DFT results

Q: What does HSE06 ΔSCF on r²SCAN+rVV10 geometries give for a surface Zr atom (bonded to 7 O; 1.2 Å below the surface's top heavy atom; one of 3 alike) of OH-terminated m-ZrO2(-111) (4.5 bridging OH nm⁻²) (remark: its lab check passed, but had no case like this; less sure for a transition metal in a compound)?
A: The Zr 3d5/2 binding energy shift relative to the substrate peak is 0.48 eV.

Task: estimate the r²SCAN ΔSCF on r²SCAN+rVV10 geometries result for a Zr atom (bonded to 4 Cl, and to N of the surface) of intact adsorbed ZrCl4 on bare TiN(100) (coverage 0.86 per nm²) (remark: not checked against measurements; less sure for a transition metal in a compound).
Answer: shift in Zr 3d5/2 core ionisation energy (binding energy plus adsorbate-free surface work function) relative to zirconium attached to 4 Cl in ZrCl4 gas -6.17 eV, initial-state Zr 3d5/2 binding energy shift (vs. Zr bound to 4 Cl in gaseous ZrCl4, work function of the adsorbate-free surface added) -2.63 eV and Zr 3d5/2 binding-energy shift due to final-state effects, relative to zirconium bonded to 4 chlorine atoms in gaseous ZrCl4, after adding the work function of the surface without adsorbates -3.54 eV

Q: What does HSE06 ΔSCF on r²SCAN+rVV10 geometries give for a Zr atom (in C11H24N3Zr; bonded to 3 N and 5 C, and to O of the surface) of reacted ZrCp(NMe2)3 (turned into C11H24N3Zr (with H from the slab, on Ga and O)) on non-crystalline InGaZnO4 carrying 6.9 OH per nm² of surface (surface coverage 0.86 nm⁻²) (remark: not checked against measurements; one small patch, and a learned potential made the glass; the surface is metastable, as it has a lower form; other products may be lower; less sure for a transition metal in a compound)?
A: The core-level Zr 3d5/2 binding-energy shift (relative to Zr bonded to 3 N and 5 C in gaseous ZrCp(NMe2)3) is 1.10 eV.

Task: estimate the PBEsol ΔSCF on r²SCAN+rVV10 geometries result for a Zr atom (bonded to 4 Cl, and to 2 Ir of the surface) of intact adsorbed ZrCl4 on bare Ir(111) (coverage 0.98 per nm²) (remark: not checked against measurements; less sure for a transition metal in a compound).
Answer: shift in Zr 3d5/2 core ionisation energy (binding energy plus adsorbate-free surface work function) relative to zirconium attached to 4 Cl in ZrCl4 gas -3.07 eV

Q: What does r²SCAN ΔSCF on r²SCAN+rVV10 geometries give for a Zr atom (bonded to 4 Cl, and to 2 O of the surface) of intact adsorbed ZrCl4 on non-crystalline SiO2 carrying 4.1 OH per nm² of surface (surface coverage 0.69 nm⁻²) (remark: not checked against measurements; one small patch, and a learned potential made the glass; the surface is metastable, as it has a lower form; less sure for a transition metal in a compound)?
A: The Zr 3d5/2 chemical shift referenced to the zirconium atom bonded to 4 Cl in the free ZrCl4 molecule is -1.17 eV, the Zr 3d5/2 binding-energy shift excluding final-state relaxation, relative to Zr coordinated to 4 Cl in gaseous ZrCl4 is -0.42 eV and the Zr 3d5/2 final-state shift (screening part only) vs. Zr bonded to 4 Cl in ZrCl4(g) is -0.75 eV.

Task: estimate the RPBE ΔSCF on r²SCAN+rVV10 geometries result for a Zr atom (bonded to 4 Cl, and to 4 Rh of the surface) of intact adsorbed ZrCl4 on bare Rh(111) (coverage 1.01 per nm²) (remark: not checked against measurements; less sure for a transition metal in a compound).
Answer: shift in Zr 3d5/2 core ionisation energy (binding energy plus adsorbate-free surface work function) relative to zirconium attached to 4 Cl in ZrCl4 gas -3.84 eV

Q: What does r²SCAN ΔSCF on r²SCAN+rVV10 geometries give for a Zr atom (in Cl3Zr; bonded to 3 Cl, and to Si of the surface) of the adsorbed product of the step Si-H* + ZrCl4 → Si-ZrCl3* + HCl on H–Si(100)(2×1) with one Si–H bond per dimer atom (surface coverage 0.85 nm⁻²) (remark: not checked against measurements; the product may have lower forms; less sure, as electrons probably drifted into a level that the hole pulls down; less sure for a transition metal in a compound)?
A: The Zr 3d5/2 chemical shift referenced to the zirconium atom bonded to 4 Cl in the free ZrCl4 molecule is -3.03 eV and the Zr 3d5/2 final-state shift (screening part only) vs. Zr bonded to 4 Cl in ZrCl4(g) is -2.39 eV.

Q: What does RPBE ΔSCF on r²SCAN+rVV10 geometries give for a Zr atom (in C11H24N3Zr, which has no bond to the surface; bonded to 3 N and 5 C) of reacted ZrCp(NMe2)3 (turned into C11H24N3Zr (with H from the slab, with no bond to the surface)) on Ru(0001) surface with a monolayer of hydrogen adsorbed at fcc hollow sites (surface coverage 0.99 nm⁻²) (remark: not checked against measurements; other products may be lower; a charge-transfer final state, so the main line may lie higher; less sure for a transition metal in a compound)?
A: The core-level Zr 3d5/2 binding-energy shift (relative to Zr bonded to 3 N and 5 C in gaseous ZrCp(NMe2)3, after adding the adsorbate-free surface's work function) is 0.67 eV.

Q: What does RPBE ΔSCF on r²SCAN+rVV10 geometries give for a Zr atom (bonded to 4 Cl, and to 5 Cu of the surface) of intact adsorbed ZrCl4 on bare Cu(111) (coverage 1.14 per nm²) (remark: not checked against measurements; less sure for a transition metal in a compound)?
A: The shift in Zr 3d5/2 core ionisation energy (binding energy plus adsorbate-free surface work function) relative to zirconium attached to 4 Cl in ZrCl4 gas is -3.95 eV.

Task: estimate the r²SCAN ΔSCF on r²SCAN+rVV10 geometries result for a Zr atom (bonded to 3 N and 5 C) of gaseous (cyclopentadienyl)tris(dimethylamido)zirconium (ZrCp(NMe2)3) (isolated, in vacuum) (remark: its lab check passed, but lacked some of these elements; less sure for a transition metal in a compound).
Answer: Zr 3d5/2 chemical shift referenced to the zirconium atom bonded to 4 Cl in the free ZrCl4 molecule -3.89 eV, Zr 3d5/2 binding-energy shift excluding final-state relaxation, relative to Zr coordinated to 4 Cl in gaseous ZrCl4 -3.31 eV and Zr 3d5/2 final-state shift (screening part only) vs. Zr bonded to 4 Cl in ZrCl4(g) -0.58 eV

Task: estimate the r²SCAN ΔSCF on r²SCAN+rVV10 geometries result for a Zr atom (bonded to 4 Cl, and to 4 Al of the surface) of intact adsorbed ZrCl4 on clean Al(111) surface (surface coverage 0.91 nm⁻²) (remark: not checked against measurements; less sure for a transition metal in a compound).
Answer: shift in Zr 3d5/2 core ionisation energy (binding energy plus adsorbate-free surface work function) relative to zirconium attached to 4 Cl in ZrCl4 gas -4.93 eV, initial-state Zr 3d5/2 binding energy shift (vs. Zr bound to 4 Cl in gaseous ZrCl4, work function of the adsorbate-free surface added) -1.48 eV and Zr 3d5/2 binding-energy shift due to final-state effects, relative to zirconium bonded to 4 chlorine atoms in gaseous ZrCl4, after adding the work function of the surface without adsorbates -3.45 eV